compound, method, energy difference for the hop (final minus initial) [eV], Em [eV]
"O hopping along O-Si⁴⁺-CH2(for O) in amorphous SiO2, model A (around 79: Si-O-Si 137° and 138°)", "HSE06 (CP2K, on relaxed structures)", -3.73, 1.65
a-SiO2 model B with C migrating along O-Si(IV)-O around site 140 (Si-O-Si = 164° and 145°), "r2SCAN (CP2K, relaxed)", 0.0656, 0.69
"Si⁰–Si²⁺–O hop of oxygen in model A of the interface between (001) silicon and SiO2 (entry path 15, Si–Si bond length 2.34 Å, Si–O–Si bond angle 138°)", PET-MAD (a learned potential), 5.75, 5.94
"Se hopping along Si⁰-Si²⁺-O at a Si(001)/SiO2 interface, model B (entry 21: Si-Si 2.35 Å, Si-O-Si 142°) at -1.5% strain", "r2SCAN (VASP, on a learned potential's structure)", 2.60, 3.57
"Ge hopping along Si⁴⁺-O-Si⁴⁺ in amorphous SiO2, model G (across 2: Si-O-Si 119°)", PET-MAD (a learned potential), -0.133, 0.16
"B migration along the Si¹⁺–Si¹⁺–O path at the Si(110)/SiO2 interface (model A, entry 29, Si–Si bond length 2.38 Å, Si–O–Si bond angle 143°)", PET-MAD (a learned potential), -0.591, 0.458
"N hopping along Ge(for Si²⁺)-B(for O)-Si⁴⁺ at a Si(001)/SiO2 interface, model B (across 26: Si-O-Si 153°) at +7.7% strain", "HSE06 (CP2K, on relaxed structures)", -0.780, 1.98
"Tl jump between two O neighbors of Si⁴⁺ in Si(001)/SiO2 interface model A (site 8, Si-O-Si bond angles of 134° and 125°)", PET-MAD (a learned potential), 0.0275, 2.99
"hop of sulfur along Si(III)-O-Si(IV) at the interface between silicon (110) and SiO2 (structural model C, across site 12 with a bond angle of 136° at O)", "r2SCAN (VASP, on a learned potential's structure)", -0.138, 0.851
"Si diffusion step along Si⁰–Si³⁺–O in SiO2/Si(001) interface model A (entry 1, d(Si–Si) = 2.39 Å, ∠Si–O–Si = 118°) at strain ε = +4.2%", PET-MAD (a learned potential), 1.76, 1.86
a-SiO2 model B with N migrating along O-Si(IV)-O around site 141 (Si-O-Si = 164° and 145°), PET-MAD (a learned potential), -0.620, 1.70
"Sn jump along Si⁴⁺–O–Si⁴⁺ (a-SiO2, structure G, bridge 42, θ(Si–O–Si) = 152°)", PET-MAD (a learned potential), -0.0767, 1.31
"C hopping along NH(for O)-Ge(for Si⁴⁺)-NH(for O) at a Si(001)/SiO2 interface, model A (around 4: Si-O-Si 126° and 162°) at -3.0% strain", PET-MAD (a learned potential), 1.63, 3.38
"Sb hopping along Si²⁺-Si³⁺-O at a Si(001)/SiO2 interface, model B (entry 15: Si-Si 2.32 Å, Si-O-Si 138°) at -1.2% strain", PET-MAD (a learned potential), -1.28, 0.255
"arsenic diffusing via Si⁰–Si³⁺–O at the SiO2/Si(110) interface (model A, entry 41, Si–Si bond length 2.34 Å, Si–O–Si bond angle 145°)", PET-MAD (a learned potential), -0.121, 1.26
"H migration along O-Ga-O (Ga substituting for Si⁴⁺) in amorphous SiO2 (model A, around site 12, Si-O-Si angles 123° and 154°)", PET-MAD (a learned potential), 0.274, 0.584